Calculated properties

| Crystal | Space group | System | Theory | Largest spin moment on one atom [μB] |
|---|---|---|---|---|
| VF₃ | Pm3̄m | +−+− spin arrangement | HSE06 | 1.531 |